Formula & Space group & Case & Theory & Remark & Result & experiment \\
\hline
(110)-oriented zinc-blende carborundum surface & - & d$_{slab}$ = 4.6 Å, hydrogen termination & PBE0@PBE & - & computed electronic band gap 4.38 eV & bulk SiC (cubic, F-43m): band gap 2.39 eV (300 K) \\
MgCu2-type CaAl$_{2}$ & - & neutral antisite Ca on the Al sublattice (CaAl), 24-atom host supercell & r²SCAN & - & N(E) within ~0.4 eV of E$_{F}$ 0.450 states/eV per atom & - \\
orthorhombic barium silicide & - & neutral Ba vacancy (VBa) (9-fold site), 24-atom host supercell & WC & doubtful & computed maximum gap around the Fermi energy 0.635 eV & undoped BaSi2 (orthorhombic, BaSi2 type, Pnma): band gap 1.3 eV (300 K, indirect; one of two listed values) \\
trigonal Y$_{3}$Sc$_{2}$InN$_{6}$ & #156 & Hf on the Y site (HfY) (site 3 of 3), 1 out of 9 & rSCAN & - & computed maximum gap around the Fermi energy 0.802 eV; computed electronic gap between occupied and empty levels 0.000 eV & - \\
Hf4C3N & Pm-3m & - & LDA & - & ΔH$_{f}$ -1.38 eV/atom & - \\
trigonal Al$_{6}$In$_{2}$Te$_{2}$Se$_{3}$S$_{3}$ & #156 & - & LDA & - & atomic volume 25.2 Å3/atom & - \\
AlPO4 & I-4 & - & r²SCAN0 & - & computed electronic band gap 8.66 eV & AlPO4 (phase not stated): optical gap 8.1 eV \\
(010)-oriented monoclinic RuAs$_{4}$ surface & #14 & 10.2 Å slab & r²SCAN+rVV10 & - & computed electronic band gap 0.21 eV & - \\
monoclinic Pd$_{2}$TeSe$_{3}$ & #4 & 2D slab, 1-layer & r²SCAN & doubtful: it includes the strain energy of another functional's geometry & cleavage energy E$_{cl}$ 0.04 J m-2 & - \\
rhombohedral aluminium trifluoride & - & neutral H interstitial (H$_{i}$), 32-atom cell, Al-rich growth conditions & PBEsol & - & defect formation enthalpy ΔH$_{f}$ 2.69 eV & - \\
MnCo2 & P-3m1 & (0001) surface, 6.0 Å film & MS2 & doubtful & WF 4.66 eV & - \\
(11$\bar{2}$0)-oriented trigonal SrZn$_{2}$AsSb surface & #156 & 8.7 Å slab & MACE-MPA-0 (machine-learned potential) & - & surface energy 0.50 J m-2 & - \\
(311)-oriented fcc indium metal surface & - & 10.1 Å slab & PBE & - & surface energy 0.34 J m-2 & In (phase not stated): mean surface energy 0.674 J/m² (high temperature, printed temperature unit doubtful) \\
MnFe2Co4Ni5 & Pmmm & - & PBEsol & - & lattice constant a 3.494 Å; cell parameter along the b axis 3.496 Å; lattice parameter c 10.38 Å & - \\
6H-PbI2 & P3m1 & S substituting for I (site 3 of 6), 1 in 24 & r²SCAN+rVV10 & - & lattice constant a 4.510 Å; lattice parameter c 21.26 Å; average nearest-neighbor distance at the 3-coordinate dopant site 2.778 Å; lattice volume change on a per-atom basis -1.854 % & - \\
YAl2N3 & P21/m & (100) surface, 11.1 Å film & AM05 & doubtful: it includes the strain energy of another functional's geometry & surface energy 3.05 J m-2 & - \\
CoNiSi2 & P21 & (001) surface, 4.5 Å film & revPBE & - & WF 4.50 eV & - \\
rhombohedral BAlSb$_{2}$ & #160 & neutral Al vacancy (VAl), 28-atom host supercell & PBE & - & mean outward NN displacement Δr around the defect -0.326 Å; largest displacement of a host atom 0.419 Å & - \\
(001)-oriented fcc elemental iron surface & - & 3.5 Å slab & revPBE & not the ground state & WF 4.53 eV & Fe (γ, Fm-3m): work function 4.68 eV (flagged relatively uncertain, photoemission) \\
monoclinic Cd$_{3}$HgS$_{4}$ & #6 & - & PBE+D3(BJ) & doubtful: it includes the strain energy of another functional's geometry & ΔH$_{f}$ -0.55 eV/atom & - \\
(110)-oriented monoclinic K$_{3}$GaP$_{2}$ surface & #15 & 14.6 Å slab & PBE & - & surface energy 0.20 J m-2 & - \\
tetragonal La$_{4}$Ru$_{2}$MnFeSi$_{4}$ & #121 & - & PBEsol & - & N(E) within ~0.4 eV of E$_{F}$ 0.805 states/eV per atom; degree of spin polarisation around E$_{F}$ -23.58 %; maximum local spin moment 2.716 Bohr magnetons & - \\
(100)-oriented tetragonal HfCoNiSi$_{2}$ surface & #119 & 5.5 Å slab & PBEsol & - & WF 4.66 eV & - \\
monoclinic InGa$_{3}$As$_{3}$Sb & #8 & - & MACE-MPA-0 (machine-learned potential) & without LO-TO splitting & highest optical phonon frequency at Γ 242 1/cm & - \\